DFT results

YFeO3 [P63/mmc], +4.5% biaxial strain in the (0001) plane, other dimensions held | PBEsol (remark: not the ground state) | net magnetic moment: 0.88 μB/atom
Li2VSe2 [P-4m2], [001]–[100] shear strain: +6.75% | HSE06 | net magnetic moment: 0.60 μB/atom